DFT results

Crystal & Space group & System & Method & Result \\
\hline
YV6S8 & #148 & - & DFT-PBEsol & elastic shear modulus 26 GPa; Young's modulus E 72 GPa \\
MgVN2 & #13 & - & DFT-r2SCAN & mass per unit volume 4.53 g/cc; decomposition energy (negative if stable) 27 meV atom⁻¹ \\
BaB3C2N(001) slab & #15 & - & DFT-r2SCAN & surface energy γ 0.84 J/m^2 \\
Cr3Ge(001) slab & #123 & - & DFT-r2SCAN & surface energy γ 1.53 J/m^2 \\
cubic barium zirconium oxide & - & - & r2SCANh & net spin moment 0.00 μ_B/atom \\
AlSi2Bi & #12 & - & r2SCAN+rVV10 & ΔEf 0.09 eV per atom \\
Cu2Cd2SnSe5 & C2 & no spin & r2SCAN+rVV10 & mass per unit volume 5.76 g/cc; atomization energy per atom 3.28 eV per atom; total DOS at the Fermi energy 0.005 per eV per atom \\
K2CrMnH7 & #29 & - & DFT-r2SCAN & mass per unit volume 2.07 g/cc; decomposition energy (negative if stable) 24 meV atom⁻¹; atomization energy per atom 2.43 eV per atom \\
Cu2NiWO5 & #2 & - & r2SCAN+U & net spin moment 0.00 μ_B/atom \\
NbCoB & P-62m & compare: mixture & DFT (LDA) & volume V calculated within the local density approximation (LDA) 10.47 Å^3/atom; LDA-calculated formation enthalpy ΔHf at 0 K -0.617 eV per atom; highest LDA on-site magnetic moment 0.06 μB \\
Al2GeS & I-42d & (001) surface & r2SCAN+rVV10 & surface energy γ 1.10 J/m^2 \\
Li2MoTcO6 & #146 & - & r2SCAN+U & net spin moment 0.00 μ_B/atom \\